Computed values

| compound | space group | system | method | result |
|---|---|---|---|---|
| ZrNi₂Si₂ | I4/mmm | vanadium on the Zr site, 1 in 5 | r²SCAN | average DOS within approximately ±0.4 eV of the Fermi level 0.573 states/eV per atom; spin polarisation in the vicinity of the Fermi level 0.65 %; total spin moment per cell 1.341 μB; largest local magnetic moment (spin contribution) 2.062 μB |
| Y₄As₃Te | P6₃/mmc | I on the Te site, 1 in 6 | r²SCAN | average DOS within approximately ±0.4 eV of the Fermi level 0.286 states/eV per atom |
| Cu4Sn3SiP8 | C2 | - | WC | average DOS within approximately ±0.4 eV of the Fermi level 0.445 states/eV per atom |
| Ba₂SrZn₂Ga₂ | R3̄m | neutral Ba vacancy defect, 28-atom cell | r²SCAN | average DOS within approximately ±0.4 eV of the Fermi level 0.786 states/eV per atom |